Simulation summary

A (10-1)-oriented surface of Mo15 O48 Sb1 Y16 (#2) was studied in r²SCAN+U, where its surface energy per unit area equals 1.5 J/m2.